First-principles data

Formula & Symmetry & System & Method & Remark & Result \\
\hline
trimolybdenum silicide (Mo$_3$Si) & Pm-3n & lithium impurity atoms dissolved, chemical potentials bounded by the elemental phases or spontaneous vacancy formation, competing compounds not considered & optB86b-vdW on r2SCAN geometries & the same calculation in r2SCAN missed its lab check & equilibrium activation energy of diffusion by Mo vacancies, from its most stable site (Mo-rich) 4.66 eV; equilibrium activation energy of diffusion by Mo vacancies, from its most stable site (Si-rich) 3.86 eV \\
molybdenum monocarbide (MoC) & P-6m2 & osmium impurity atoms dissolved, chemical potentials bounded by the elemental phases or spontaneous vacancy formation, competing compounds not considered & DFT (r2SCAN) & this method missed its lab check & equilibrium activation energy of diffusion by Mo vacancies, from its most stable site (Mo-rich) 9.09 eV; equilibrium activation energy of diffusion by Mo vacancies, from its most stable site (C-rich) 8.66 eV \\